Calculated properties

ZnTe (space group P6422), (10-11) surface by r²SCAN+rVV10 → specific surface energy 0.47 J/m^2 [lab value: ZnTe (F-43m): surface energy = 0.56 J/m² ((110) face, fracture energy, fracture experiments)]